First-principles data

Crystal & Space group & System & Functional & Remark & Result & observed \\
\hline
Nb$_2$PdSi$_2$ & P4/mbm & (100) surface plane, 12.8 Å thick & HSE06 & - & density of states within about 0.2 eV of the Fermi level 0.438 states/eV per atom & - \\
FeCo$_2$Ni & P4mm & (110) surface plane, 7.0 Å thick & r2SCAN & - & calculated band gap 0.00 eV & - \\
γ-InSe & R3m & ultrathin sheet, 1 layer thick & evGW0@r2SCAN & - & calculated smallest direct gap 3.366 eV & bulk InSe (rhombohedral, R3m): smallest direct gap = 1.35 eV \\
Nb$_5$Se$_4$ & I4/m & Bi-for-Nb substitution (7-fold site), substitution level 1/15 & PBEsol & - & substitution energy 3.63 eV & - \\
rock-salt TmAs & - & - & PBEsol+SOC & - & calculated band gap 0.00 eV & - \\
Ta$_3$WRu$_2$ & - & (101)-oriented film, roughly 9 Å in thickness, a {310} face of the cubic parent, outermost ruthenium substituted with copper & r2SCAN & - & work function 4.55 eV & - \\
monoclinic Ba$_2$TiO$_4$ & - & Gd-for-Ti substitution, substitution level 1/4 & HSE06 & doubtful: the cell isn't fully relaxed & substitution energy 4.18 eV & - \\
CsCuAs & C2/m & - & r2SCAN & - & density of states within about 0.2 eV of the Fermi level 0.622 states/eV per atom & - \\
MgHfBi & - & (100) film, about 11 Å thick ({110} on the underlying tetragonal axes), with Cd for the outermost Mg & PBEsol & - & density of states within about 0.2 eV of the Fermi level 0.448 states/eV per atom & - \\
CaCu$_2$O$_3$ & Pmmn & Rh-for-Cu substitution, x_Rh = 12.5% & HSE06 & doubtful: it relaxed to a cell whose proportions differ from the given one's by over 8% & density of states within about 0.4 eV of the Fermi level 0.119 states/eV per atom & - \\
B2 MnRh & - & Ni-for-Rh substitution, substitution level 1/16 & PBEsol & - & density of states within about 0.4 eV of the Fermi level 0.768 states/eV per atom; spin polarisation near the Fermi level 62.25 %; net spin moment of the cell 65.53 μB; largest spin moment on one atom 3.461 μB & - \\
Ti$_2$TaMn$_3$ & P4/mmm & (110) surface plane, 6.3 Å thick & WC & doubtful & work function 4.18 eV & - \\
MgCuSb & Cmc21 & neutral Mg-on-Sb antisite, 24-atom cell & r2SCAN & - & density of states within about 0.4 eV of the Fermi level 0.167 states/eV per atom & - \\
La$_2$Au$_4$Ag$_3$ & - & (001)-oriented film, ≈7-Å-thick layer, indices in the ordered crystal's lattice basis & HSE06 & doubtful & work function 3.72 eV & - \\
VPd$_5$ & Cmmm & - & r2SCAN & - & lattice constant a 3.887 Å; lattice constant b 11.65 Å; lattice constant c 3.899 Å; density 10.97 g/cm³; mean distance to the nearest neighbour 2.710 Å; mean distance from V to its 12 nearest neighbours 2.728 Å & - \\
Sc6O5 & C2/m & N substituting for O (site 3 of 3), 1 in 15 & HSE06 & - & substitution energy 1.33 eV & - \\
Ag3GeTe4 & Pmn21 & - & SG4 & - & density of states within about 0.4 eV of the Fermi level 0.498 states/eV per atom & - \\
CoNi7Si2Ge2 & Pm & Al substituting for Ni (next to 1 Co, 1 Ge, 7 Ni and 4 Si), 1 in 14 & r2SCAN & - & substitution energy 0.71 eV & - \\
H2Cu3O2F4 & P21/c & - & HSE06 & not the ground state & calculated widest gap near the Fermi level 4.180 eV; calculated gap between filled and empty levels 4.180 eV; largest spin moment on one atom 0.816 μB & - \\
Hf$_2$Zn$_3$Ga & Fmmm & In-for-Zn substitution (site 2 of 2), substitution level 1/18 & LDA & doubtful: it includes the strain energy of another functional's geometry & substitution energy 0.58 eV & - \\
rutile VO$_2$ & P4$_2$/mnm & Si-for-O substitution, substitution level 1/16 & r2SCAN & - & lattice constant a 4.636 Å; lattice constant c 2.860 Å; mean distance from the doped site to its 3 nearest neighbours 1.766 Å; change in volume per atom 5.390 % & - \\
Ru$_2$Rh$_2$NiAl$_5$ & - & (110)-oriented film, around 8 angstroms thick, outermost ruthenium swapped out for platinum & vdW-DF3-opt1 & doubtful & density of states within about 0.2 eV of the Fermi level 0.372 states/eV per atom & - \\
Sc$_5$Bi$_4$Te & I4/m & - & HSE06 & - & calculated band gap 0.00 eV & - \\
Sr$_2$AlO$_4$ & I4/mmm & - & PBEsol & - & density of states within about 0.2 eV of the Fermi level 1.050 states/eV per atom; shear modulus (Hill average) 60.84 GPa; Young's modulus (Hill average) 156.6 GPa; elastic constant C11 204.0 GPa; elastic constant C12 60.52 GPa; elastic constant C13 89.82 GPa & - \\